Calculated properties

When a shorted metal-ferroelectric-metal structure of Pca2_1 Hf0.5Zr0.5O2(001) with Ti-terminated TiN(111) as top and bottom electrodes (8 cation planes thick, ordered alloy, rock-salt TiN strained to fit the film, abrupt single-domain model, polarization counted from cubic fluorite, polarized from bottom to top, with one O vacancy in the outermost layer at the bottom interface, one per 79 Å², neutral cell) is calculated with RPBE on r2SCAN+rVV10 geometries (remark: not checked against measurements; the film became distorted at an interface), the vacancy formation energy (relative to O2 at 0 K, uncorrected) is 5.00 eV.
When a ferroelectric o-phase (Pca21) Hf0.5Zr0.5O2 (111) layer between two grounded Ru (0001) contacts (6 cation planes thick, ordered alloy, hcp Ru strained to fit the film, abrupt single-domain model, polarization counted from cubic fluorite, polarized from bottom to top, with one O vacancy just above cation plane 1 from the bottom (by its place in the cubic fluorite), on a site that is fourfold in the bulk, one per 45 Å², neutral cell) is calculated with r2SCAN+rVV10 (remark: not checked against measurements), the vacancy formation energy (relative to O2 at 0 K, uncorrected) is 5.00 eV, the number of electrons that the defect gives the bottom electrode's own atoms (Bader) is 0.81 and the number of electrons that the defect gives the top electrode's own atoms (Bader) is 0.04.